| Formula | Space group | System | Theory | Remark | Result |
|---|---|---|---|---|---|
| TiSnS4 | Cm | ε_biax = -2% in the (100) plane | r2SCAN+D3(BJ) | - | energy relative to the unstrained cell 9.518 meV/atom; mean in-plane stress, positive in tension -3.528 GPa |
| ScTaPd6 | P4/mmm | +3% strain along the [110] axis, no transverse cell relaxation | PET-OMat-S (machine-learned potential) | - | energy relative to the unstrained cell 11.70 meV/atom; uniaxial stress, positive in tension 7.496 GPa |
| defect chalcopyrite CdGa2Te4 | I-4 | uniaxial strain ε = -1.5% along [001] | SevenNet-0 (machine-learned potential) | - | energy relative to the unstrained cell 0.475 meV/atom; uniaxial stress, positive in tension -0.296 GPa |
| Co6PtNi | P-6m2 | uniaxial strain ε = +1% along [11-20] | EAM (force field) | - | energy relative to the unstrained cell 0.516 meV/atom; uniaxial stress, positive in tension 1.459 GPa |
| HfZrTi2O8 | C2/m | +1% biaxial strain in the (100) plane | SevenNet-0+D3(BJ) (machine-learned potential) | - | energy relative to the unstrained cell 1.870 meV/atom; mean in-plane stress, positive in tension 2.590 GPa |
| ordered Cd0.5Zn0.5Te | P3m1 | +1% biaxial (0001) strain at constant perpendicular cell length | bond-order (force field) | - | energy relative to the unstrained cell 2.112 meV/atom; mean in-plane stress, positive in tension 1.050 GPa |
| AgF | Pm-3m | +2% biaxial strain in the (001) plane | PBE | - | energy relative to the unstrained cell 2.998 meV/atom; mean in-plane stress, positive in tension 1.954 GPa |
| In4Al3P3As4 | R3m | -1% biaxial strain in the (0001) plane | PET-OMat-S (machine-learned potential) | - | energy relative to the unstrained cell 2.117 meV/atom; mean in-plane stress, positive in tension -1.346 GPa |
| Ba3Ti2SnO9 | Cmmm | +1.2% uniaxial strain along [100] | r2SCAN | - | energy relative to the unstrained cell 1.651 meV/atom; uniaxial stress, positive in tension 3.319 GPa |
| Ga2AlPAs2 | C2 | ε_biax = +1.5% in the (001) plane | GFN1-xTB (tight binding) | - | energy relative to the unstrained cell 2.749 meV/atom; mean in-plane stress, positive in tension 1.240 GPa |
| TaW2Mo3C6 | P3m1 | +1.5% biaxial strain in the (0001) plane, other dimensions held | PET-MAD-S 1.6 (machine-learned potential) | - | energy relative to the unstrained cell 10.79 meV/atom; mean in-plane stress, positive in tension 10.69 GPa |
| Zn2Al2O5 | P6_3/mmc | ε_biax = -3% in the (10-10) plane | SevenNet-l3i5 (machine-learned potential) | - | energy relative to the unstrained cell 15.66 meV/atom; mean in-plane stress, positive in tension -7.867 GPa |
| InGa7Se8 | P3m1 | -4.5% biaxial strain in the (0001) plane | PBE+D3(BJ) | - | energy relative to the unstrained cell 37.19 meV/atom; mean in-plane stress, positive in tension -5.674 GPa |
| Mg3Cd3SeTe5 | P3m1 | +3.6% biaxial strain in the (10-10) plane, other dimensions held | PET-MAD-S 1.6 (machine-learned potential) | - | energy relative to the unstrained cell 21.93 meV/atom; mean in-plane stress, positive in tension 2.719 GPa |
| ordered In0.8Ga0.2P0.2Sb0.8 | Cm | ε_biax = -1% in the (010) plane | PBE | - | energy relative to the unstrained cell 2.100 meV/atom; mean in-plane stress, positive in tension -0.871 GPa |
| Hg3In2S6 | P3m1 | uniaxial strain ε = +1% along [11-20] | rev-vdW-DF2 | - | energy relative to the unstrained cell 0.226 meV/atom; uniaxial stress, positive in tension 0.274 GPa |
| LiCaMg2 | P4/mmm | +3.6% biaxial strain in the (001) plane, other dimensions held | PBE | doubtful | energy relative to the unstrained cell 10.78 meV/atom |
| Na3HfF8 | Cmcm | -4.5% biaxial (010) strain at constant perpendicular cell length | PET-OMAD-S (machine-learned potential) | - | energy relative to the unstrained cell 16.43 meV/atom; mean in-plane stress, positive in tension -4.110 GPa |
| w-BN | P63mc | +2% uniaxial strain along [1-100], other dimensions held | PBE | - | energy relative to the unstrained cell 6.556 meV/atom; uniaxial stress, positive in tension 17.47 GPa |
| ordered Hf1.5Ti0.5AlC | P3m1 | ε_biax = +0.75% in the (10-10) plane | PET-MAD-S 1.6 (machine-learned potential) | - | energy relative to the unstrained cell 1.676 meV/atom; mean in-plane stress, positive in tension 2.295 GPa |
| Ag3BO3 | R-3c | ε_biax = -0.75% in the (0001) plane | PBE | - | energy relative to the unstrained cell 0.192 meV/atom; mean in-plane stress, positive in tension -0.357 GPa |
| Ag3Cd | P6_3/mmc | uniaxial strain ε = +1.5% along [0001] | MACE-MPA-0 (machine-learned potential) | - | energy relative to the unstrained cell 1.196 meV/atom; uniaxial stress, positive in tension 1.359 GPa |
| Y4MnCuTi2O12 | P-1 | -3% biaxial strain in the (001) plane | MACE-MPA-0 (machine-learned potential) | - | energy relative to the unstrained cell 16.97 meV/atom; mean in-plane stress, positive in tension -6.744 GPa |
| Ba2SrTi3O9 | P-3m1 | uniaxial strain ε = -3% along [11-20] | MACE-MPA-0 (machine-learned potential) | - | energy relative to the unstrained cell 10.44 meV/atom; uniaxial stress, positive in tension -8.820 GPa |
| ordered W0.75Mo0.25S2 | P-6m2 | ε_biax = -4.5% in the (0001) plane | GFN1-xTB (tight binding) | - | energy relative to the unstrained cell 53.83 meV/atom; mean in-plane stress, positive in tension -12.15 GPa |
| TiBr2 | - | ultrathin sheet, +2.4% uniaxial strain along the shortest lattice vector | PBEsol | - | energy relative to the unstrained cell 4.104 meV/atom; uniaxial stress, positive in tension 1.649 N/m |
| ordered Ge0.5Si0.5O2 | C222_1 | ε_biax = +2% in the (001) plane | revPBE+D3 | - | energy relative to the unstrained cell 2.287 meV/atom; mean in-plane stress, positive in tension 1.341 GPa |
| cubic BaTiO3 | - | uniaxial strain ε = +2% along [111] | PET-MAD-S 1.6 (machine-learned potential) | - | energy relative to the unstrained cell 4.625 meV/atom; uniaxial stress, positive in tension 5.782 GPa |
| ordered In0.5Al0.5As0.25Sb0.75 | Pmm2 | ε_biax = +1.6% in the (100) plane | PBE | - | energy relative to the unstrained cell 4.360 meV/atom; mean in-plane stress, positive in tension 1.249 GPa |
| FeCoPtNi | Pmmm | +2.4% biaxial strain in the (010) plane, other dimensions held | PET-OMat-S (machine-learned potential) | - | energy relative to the unstrained cell 17.66 meV/atom; mean in-plane stress, positive in tension 9.040 GPa |
| HfAgGa2 | P4/mmm | ε_biax = -3% in the (001) plane | SevenNet-0 (machine-learned potential) | - | energy relative to the unstrained cell 10.66 meV/atom; mean in-plane stress, positive in tension -3.367 GPa |
| MoReS4 | - | ultrathin sheet, +0.5% uniaxial strain along the shortest lattice vector | MACE-MPA-0 (machine-learned potential) | - | energy relative to the unstrained cell 0.238 meV/atom; uniaxial stress, positive in tension 0.499 N/m |